DFT results

Within r2SCAN+U, orthorhombic potassium gadolinium nickel oxide KGdNiO$_{3}$ [Cmcm, orthorhombic] is found to have a m$_{h}$* along c of 1.7 m₀ and an a-axis hole effective mass of 30 m₀.
tetragonal Fe$_{2}$Co intermetallic [I4/mmm, tetragonal] was studied in DFT-r2SCAN, where its position of the reflectivity dip equals 400 nm and its dip reflectance equals 49 %.